Calculated properties

With r²SCAN+rVV10, we obtain for In4Sb3Se (211) (#121) a surface energy σ of 0.4 J/m2.
Calculations on C1b MnPtSb (110) with r2SCAN yield a surface energy σ of 1.1 J/m2.